Calculations on the Ni_i defect in cubic scandium oxide with r2SCAN meta-GGA yield a nearest-neighbour distance dNN of Ni (neighbour: O), charge +4 of 1.91 angstrom, a nearest-neighbour distance dNN of Ni (neighbour: O), charge +3 of 1.91 angstrom, a nearest-neighbour distance dNN of Ni (neighbour: O), charge +2 of 2.07 angstrom and a nearest-neighbour distance dNN of Ni (neighbour: O), charge 0 of 1.87 angstrom. Calculations on the Ni_Nb defect in B-niobium pentoxide with HSE06 hybrid DFT yield a nearest-neighbour distance dNN of Ni (neighbour: O), charge -3 of 1.97 angstrom and an off-center distance of the Ni dopant, charge state -3 of 0.16 angstrom. Calculations on Ni on Ce's site in ceria (CeO2) (Fm-3m) with r2SCAN meta-GGA (remark: this charge state isn't settled) yield a nearest-neighbour distance dNN of Ni (neighbour: O), charge +6 of 1.83 angstrom, an off-center distance of the Ni dopant, charge state +6 of 0.99 angstrom, a nearest-neighbour distance dNN of Ni (neighbour: O), charge +5 of 1.87 angstrom, an off-center distance of the Ni dopant, charge state +5 of 0.91 angstrom, a nearest-neighbour distance dNN of Ni (neighbour: O), charge +3 of 1.84 angstrom and an off-center distance of the Ni dopant, charge state +3 of 1.09 angstrom.